Computed values

crystal	space group	system	functional	remark	result
clean (100) surface of TiN	-	C atom (in C3H9Si; bonded to 3 H and Si; one of 3 alike) of the adsorbed product of the step SiMe3Cl → SiMe3* + Cl*, adsorbed at an areal density of 0.86/nm²	r2SCAN+rVV10	the product may have lower forms	shortest C–H bond 1.09 Å; length of the longest carbon–hydrogen bond 1.10 Å; internuclear distance of the carbon-silicon bond 1.87 Å; height along the surface normal, measured from the adsorbate-free slab's topmost heavy atom 2.9 Å
amorphous oxide of In and Ga in the atomic ratio 1:1	-	In atom (bonded to 5 O; 2.07 Å from the defect) at an O vacancy (charge +2; the missing O was bonded to 2 In and 1 Ga; nearest metals In at 2.1 Å, In at 2.4 Å, Ga at 2.6 Å, Ga at 3.6 Å and In at 3.7 Å)	LAK on r2SCAN geometries	such values missed their lab check, which had only other elements; a learned potential made the glass; includes a lasting rearrangement of the glass	¹¹⁵In NMR quadrupolar coupling parameter C_Q -266 MHz
regular O site near the interface between amorphous InGaZn<sub>4</sub>O<sub>7</sub> and amorphous Al<sub>2</sub>O<sub>3</sub> on top of it	-	6.7 Å into the amorphous InGaZn4O7 from interface 2, total charge +1, reaction: O-H → H on another O, sought towards the channel's middle	HSE06 + transition-state theory with a kT/h prefactor	one path at one site in one model; the products have a lower arrangement; not checked against measurements	log10 of the reverse-reaction rate per second with zero-point vibrational energy correction, 125 °C 7.8; log10 of the reverse-reaction rate per second with zero-point vibrational energy correction, 400 °C 10.1
amorphous Ga-Zn oxide (Ga:Zn = 5:1)	-	O atom (bonded to 3 Ga; 3.07 Å from the defect) at an O vacancy (charge 0; the missing O was bonded to 2 Ga and 2 Zn; nearest metals Zn at 1.6 Å, Ga at 1.6 Å, Zn at 2.2 Å, Ga at 2.3 Å and Ga at 3.2 Å)	HSE06 on r2SCAN geometries	such values missed their lab check; a learned potential made the glass	¹⁷O quadrupole coupling constant (C_Q) 5.94 MHz
a 4-atom Ag cluster on α-cristobalite SiO2(101) with 4.9 single silanols per nm²	-	lowest flat-lying form	r2SCAN+rVV10	may include a change of the surface itself	minimum Ag-Ag interatomic distance in the cluster 2.59 Å; nearest-neighbour distance to surface H 2.34 Å; Q<sub>Bader</sub> of the cluster 0.08 e; cluster net spin magnetic moment from Hirshfeld analysis 0.0 Bohr magnetons; binding energy of the cluster to the surface, relative to the free cluster in the same frozen geometry (positive if bound) 1.37 eV
O_i (intralayer) in free-standing monolayer 2H-MoSe<sub>2</sub>	-	-	r2SCAN+rVV10	-	charge state with the lowest formation energy at midgap E<sub>F</sub> 0.00 e
CO adsorbed on bare C54-TiSi2(001)	-	coverage 0.64 per nm², intact	r2SCAN+rVV10	not checked against measurements; the thin slab distorts; the surface is metastable, as it has a lower form	adsorption energy, defined as E(adsorbate/surface) − E(surface) − E(free adsorbate) -2.01 eV
amorphous In-Ga-Zn-O (In:Ga:Zn = 3:1:2)	-	In atom (neighbours O at 2.13, 2.22, 2.24, 2.27 and 2.48 Å; H at 1.74 Å; nearest metal Zn at 3.16 Å; 1.74 Å from the defect) at interstitial H (charge -1; as H on metal; nearest metals In at 1.7 Å, In at 3.1 Å, In at 3.3 Å, Ga at 3.6 Å and Zn at 3.7 Å)	DFT-r2SCAN	such values missed their lab check, which had only other elements; a learned potential made the glass; usually not the lowest form at this charge	¹¹⁵In NMR quadrupolar coupling parameter C_Q -453 MHz; electric-field-gradient (EFG) asymmetry η 0.44
adatom of Cl on free-standing puckered monolayer SnS	-	-	r2SCAN+rVV10	one charge is never the lowest in HSE06 (negative U); such values missed their lab check	charge-state transition level (0/1+) referenced to the VBM 0.57 eV; charge-state transition level (0/1+) under the CBM 1.30 eV; (+1/0) charge transition level relative to the vacuum level -4.39 eV; charge-state transition level (1-/0) referenced to the VBM 0.64 eV; charge-state transition level (1-/0) under the CBM 1.23 eV; (0/-1) charge transition level relative to the vacuum level -4.31 eV
α-Al<sub>2</sub>O<sub>3</sub>	-	point defect Sb<sub>Al</sub>, q = +2, defect density 1×10²⁰ cm⁻³, RTA at 300 K, without phonon-carrier scattering	r2SCAN + T-matrix and Boltzmann transport	this method missed its lab check on dopants that give free carriers; the defect's scattering is probably a little low	phonon frequency at 50% thermal conductivity accumulation 3.9 THz; phonon mean free path at 50% cumulative thermal conductivity 45 nm
Al(N(CH3)2)Br2 adsorbed on Al-terminated Al3Ta(110)	-	-	rev-vdW-DF2	-	ΔZPE_ads 0.02 eV; net adsorbate charge (Bader partitioning of the electron density) -0.92 e; adsorbate-induced work function change, one adsorbate per 1.4 nm² 0.10 eV; top harmonic vibrational frequency of the adsorbed species 3001 cm⁻¹
Zn + O⁻ dissociation channel of gas-phase ZnO⁻	-	-	ωB97M-V//ωB97X-D3(BJ)	not checked against measurements	energy of dissociation at 0 K 1.88 eV
zinc-blende SiC	-	point defect Si<sub>i</sub>, lowest-energy configuration for each charge state	DD-r2SCAN	the spin is unsure; not checked against measurements	ΔV<sub>rel</sub> (q = +2, E<sub>F</sub> = E<sub>V</sub>) 8.2 Å³; relaxation volume ΔV<sub>rel</sub> of the +2 charge state, Fermi energy at the conduction band edge 7.6 Å³; strain derivative of the defect formation energy, dE_f/dε, for biaxial tension in the (001) plane, q = +2, E<sub>F</sub> at the VBM -163 meV/%; minimum ∂E<sub>form</sub>/∂ε over orientations, uniaxial tension along [110] with lateral relaxation, charge state +2, Fermi level at E<sub>v</sub> -94 meV/%; strain coefficient of the formation energy (tension positive) for uniaxial loading along [110] with free lateral relaxation, most positive over orientations, charge +2, Fermi level at E<sub>V</sub> -79 meV/%
clean (-111) face of HfO<sub>2</sub> in the monoclinic phase	-	Cl atom (bonded to Hf, and to Hf of the surface; one of 2 alike) of intact adsorbed HfCl4, adsorbed at an areal density of 0.76/nm²	r2SCAN ΔSCF on r2SCAN+rVV10 geometries	not checked against measurements; partly dissociated, with a bond stretched by over 18%	Cl 2p3/2 BE shift (reference: Cl attached to Hf in HfCl<sub>4</sub> vapor) -2.35 eV; initial-state part of BE(Cl 2p3/2) − BE(2p3/2 of Hf-bonded Cl in HfCl<sub>4</sub> gas) -1.09 eV; Cl 2p3/2 BE shift due to final-state effects, referenced to Cl bound to Hf in HfCl<sub>4</sub> vapor -1.26 eV
4-layer stack of H-MoTe2 in AbA BcB CaC BcB stacking	-	stacking sequence read from the bottom up, capital letters denote anions	DFT (LDA)	not checked against measurements	lattice const. (fixed to the 1L value) 3.465 Å; Δφ (electrostatic potential in vacuum, above minus below) -69.3 mV; out-of-plane dipole moment per unit area P_2D (positive upward) -0.614 pC/m
individual Mo ad-atom on Mo(110) whose topmost layer has one in four atoms replaced by Sn	-	-	transition-state theory on r2SCAN+rVV10	not checked against measurements; the added element's arrangement is assumed; the prefactor is assumed, and may be tenfold off	Γ<sub>ex</sub> per path for adatom exchange with a surface atom at 25 °C 1e-23 s⁻¹; Γ<sub>ex</sub> per path for adatom exchange with a surface atom at 100 °C 1.5e-16 s⁻¹; Γ<sub>ex</sub> per path for adatom exchange with a surface atom at 250 °C 2.1e-08 s⁻¹; Γ<sub>ex</sub> per path for adatom exchange with a surface atom at 400 °C 0.00069 s⁻¹
wurtzite BeO	P63mc	Ge on Be's site	DFT-r2SCAN	-	shortest Ge–O bond length, q = -1 2.02 Å; off-center distance of the Ge dopant, charge state -1 0.28 Å; shortest Ge–O bond length, q = -2 2.04 Å; off-center distance of the Ge dopant, charge state -2 0.32 Å; shortest Ge–O bond length, q = -3 2.04 Å; off-center distance of the Ge dopant, charge state -3 0.44 Å
S at the coincidence-site interface formed by Rh(111) and wurtzite-type AlN(000-1) with N termination	-	0.75 nm² of interface per solute atom, surface cell ratio 4:3, relative rotation 30°, residual AlN strain -0.1% / -0.1%	DFT-r2SCAN	this method missed its lab check; an idealized interface, with no sites tried inside the AlN; includes a transfer of charge that parted faces wouldn't have	Rice-Wang strengthening energy per solute atom (positive = strengthening, negative = embrittling), solute remaining on the AlN surface -0.26 eV; change in work of separation per unit area, solute on the AlN fracture surface -0.06 J m-2
amorphous In-Ga-Zn-O (In:Ga:Zn = 1:1:2)	-	Zn atom (neighbours O at 1.91, 1.98, 2.17 and 2.20 Å; nearest metal In at 2.79 Å; 2.19 Å from the defect) at an O vacancy (charge +1; the missing O was bonded to 1 In and 2 Zn; nearest metals Zn at 1.7 Å, Zn at 2.2 Å, In at 2.2 Å, Zn at 2.8 Å and In at 3.2 Å)	DFT-r2SCAN	a learned potential made the glass; it may ionize in a larger cell; this form is never the stable one in HSE06	s-orbital spin population in the atom's PAW sphere 0.006 electrons; p component of the local spin magnetization in the PAW sphere 0.009 electrons; atomic d spin population ρ<sub>d</sub> within the PAW radius 0.014 electrons
isolated Au atom on pristine W<sub>2</sub>N(001) (tetragonal, prototype β-Mo<sub>2</sub>N)	-	-	r2SCAN+rVV10	this method missed its lab check on metal adatoms; the slab's magnetism may be an artefact; the surface is metastable, as it has a lower form	adatom adsorption energy, E<sub>ads</sub> = E(slab+atom) − E(slab) − E(atom) -4.223 eV
Li1 Nb1 O3	R3c	LiNbO<sub>3</sub> structure, under uniaxial tensile stress along [10-10]	DFT-r2SCAN	-	small-strain Young's modulus 176 GPa
Pt1 Sb2 Zr6	P-62m	at the r2SCAN equilibrium geometry	HSE06 + Boltzmann transport with a constant mean free path	not checked against measurements	transverse Lorentz-force magnetoresistance Δρ/ρ (mean over three axes, B × MFP = 100 T nm) 1.1 %; transverse Lorentz-force magnetoresistance Δρ/ρ (mean over three axes, B × MFP = 1000 T nm) 46 %; longitudinal Lorentz-force magnetoresistance Δρ/ρ<sub>0</sub> (three-axis mean, B × mean free path = 100 T nm) 0.58 %; longitudinal Lorentz-force magnetoresistance Δρ/ρ<sub>0</sub> (three-axis mean, B × mean free path = 1000 T nm) 24 %
ScSi	Cmcm	jump of one host Sc atom into a neighboring Sc vacancy, 3.31 Å jump with fractional vector 0, 0.28, -0.5	r2SCAN + a wind-force scattering model	this method missed its lab check; its sign is often wrong in transition metals	electron-wind parameter K = ρZ_wind for I ∥ jump vector, counted negative when the wind drives the atom along the electron flow -120 μΩ cm; wind-force coefficient for electromigration, K = ρZ*_wind, with j ∥ b (negative = force in the direction of electron flow) -213 μΩ cm; K (= ρ·Z<sub>wind</sub>, j ∥ c, negative along the electron flow) 91 μΩ cm
initially bare Al(100), after adsorbing 9.4 Cl per nm²	-	1.27 nm² cell	RPBE//r2SCAN+rVV10	a rebuilt layer, which a real surface needn't reach; r2SCAN+rVV10 missed its lab check on level shifts	work function 5.43 eV; work function change upon surface modification 1.19 eV